First-principles data

tetragonal AuIrV4 (P4/mmm, #123); r2SCAN; min. optical phonon freq. at Γ (imag. as negative) 55.19 1/cm
tetragonal In2MoTi3 (P4/mmm, #123); PBEsol; min. optical phonon freq. at Γ (imag. as negative) 86.32 1/cm; 300 K lattice-scattering resistivity in the basal plane 63.51 μΩ·cm; EPC constant λ 0.418; electronic mean free path ℓ at 300 K 4.058 nm
tetragonal Cu2YMg (P4/mmm, #123); PBEsol; min. optical phonon freq. at Γ (imag. as negative) 107.9 1/cm; 300 K lattice-scattering resistivity in the basal plane 18.00 μΩ·cm; c-axis electron-phonon resistivity at 300 K 15.79 μΩ·cm; EPC constant λ 0.446; electronic mean free path ℓ at 300 K 6.653 nm
tetragonal GaAlAu2S4 (I-4, #82); PBEsol; min. optical phonon freq. at Γ (imag. as negative) -32.30 1/cm